Crystal  Symmetry  Case  Functional  Remark  Isotropic ¹⁷O hyperfine coupling a [MHz]  Axial ¹⁷O hyperfine coupling b (A∥ = a + 2b) [MHz]  Quadrupole coupling eQVzz/h of ¹⁷O [MHz]  Net spin on the atom (in its Voronoi cell) [electrons]
β-Ga2O3  C2/m, #12  defect pair of a substitutional In impurity at the Ga site and a native O interstitial, charge -1, spin 1/2, on the Ga site with 6 O at a mean 2.00 Å, about C1 symmetry, nucleus: O with 3 Ga at 1.80 to 1.97 Å, 4.54 Å from the atom with the most spin  DD-PBE0 on HSE06 geometries  this charge is never the stable one  -7.90  -2.65  6.40  0.014
Hf1 O4 Zr1  Pc, #7  defect pair of a substitutional Al impurity at the Hf site and interstitial H, polar orthorhombic phase, Hf and Zr in alternate (001) planes, charge +1, spin 1/2, about C1 symmetry, nucleus: O with 1 H at 0.98 Å, 1 Al at 1.94 Å, 1 Zr at 2.43 Å and 1 Hf at 2.59 Å, 2.48 Å from the atom with the most spin  DD-PBE0 on HSE06 geometries  a lower, rearranged state exists  -22.1  -12.3  -4.73  0.064